First-principles data

We ran DFT-PBEsol on V2Ni2GeSi (space group P4mm) and found that its V/N is 12.4 A^3/atom.
We ran BEEF-vdW on Ag3TaS3Te (space group R3m) (remark: doubtful) and found that its me* is 0.52 m0.
When Ag2ZnPbS4 (space group I-4) is calculated with DFT-PBEsol (remark: without LO-TO splitting), the top zone-centre optical mode is 293 cm-1.
When KRuF6 (space group P312) is calculated with DFT-r2SCAN, the lowest ω_opt(Γ) (< 0 if imaginary) is 11.41 cm-1.
We ran WC on GeSi3C4 (space group P-4m2) and found that its theoretical band-gap energy is 1.37 eV.
We ran HISS on TaGeSe2 (space group P-6m2) and found that its theoretical band-gap energy is 0.00 eV.
When LaHfCu2 (space group P4/mmm) is calculated with DFT-PBEsol (remark: without LO-TO splitting), the top zone-centre optical mode is 158 cm-1.
We ran DFT-r2SCAN on CdMgSSe (space group R3m) and found that its V/N is 25.7 A^3/atom.
We ran DFT (LDA) on Mg2ScAu (space group P4mm) (remark: doubtful) and found that its average electron speed at the Fermi level is 5.185 10⁵ m/s.
We ran DFT-PBEsol on K4AuHCl2 (space group P2/m) (remark: doubtful) and found that its hole effective mass mh* harmonically averaged over directions is 2.683 m0.
When Li2CaSi (space group F-43m) is calculated with B3PW91, the theoretical lowest direct bandgap is 1.907 eV.
We ran DFT-r2SCAN on tetragonal SiS2 (+1.6% biaxial strain parallel to (100), zero out-of-plane strain) and found that its mean distance to the closest neighbouring atom is 2.141 Å, its shortest center-to-vertex distance in the Si coordination polyhedron is 2.140 Å and its longest Si bond length in the first coordination shell is 2.144 Å.